DFT results

At the r2SCAN+rVV10 level, alpha-cristobalite SiO₂ (partner: Ag(001)) shows a work of adhesion to Ag(001) (r2SCAN+rVV10) of 1.59 J m-2, an adhesion-to-cohesion ratio for contact with silver (001) at the r²SCAN-rVV10 level of 0.62 and an interface energy with Ag(001) (r2SCAN+rVV10) of 2.07 J m-2.
According to r2SCAN+rVV10, rutile GeO₂ (partner: Ag(001)) has a work of adhesion to Ag(001) (r2SCAN+rVV10) of 0.73 J m-2, an adhesion-to-cohesion ratio for contact with silver (001) at the r²SCAN-rVV10 level of 0.29 and an interface energy with Ag(001) (r2SCAN+rVV10) of 2.01 J m-2.
According to r2SCAN+rVV10, Ba₄PbTi₃O₁₂ (barium lead titanium oxide) (#44) (partner: Ag(001)) has a work of adhesion to Ag(001) (r2SCAN+rVV10) of 1.54 J m-2 and an adhesion-to-cohesion ratio for contact with silver (001) at the r²SCAN-rVV10 level of 0.60.
At the r2SCAN+rVV10 level, B₆P (#166) (partner: Ag(001)) shows a work of adhesion to Ag(001) (r2SCAN+rVV10) of 2.63 J m-2, an adhesion-to-cohesion ratio for contact with silver (001) at the r²SCAN-rVV10 level of 1.03 and an interface energy with Ag(001) (r2SCAN+rVV10) of 2.19 J m-2.
According to r2SCAN+rVV10, Li2Mg5S6 (P42/nmc) (partner: Ag(001)) has a work of adhesion to Ag(001) (r2SCAN+rVV10) of 0.78 J m-2, an adhesion-to-cohesion ratio for contact with silver (001) at the r²SCAN-rVV10 level of 0.31 and an interface energy with Ag(001) (r2SCAN+rVV10) of 1.24 J m-2.